Simulation summary

At the r2SCAN meta-GGA level, the (001) surface plane of D022 Pt₃Ta shows a WF of 4.6 eV.
At the r2SCAN meta-GGA level, the (001) surface of Ir4SnSb3 in Pmmn shows a WF of 4.8 eV.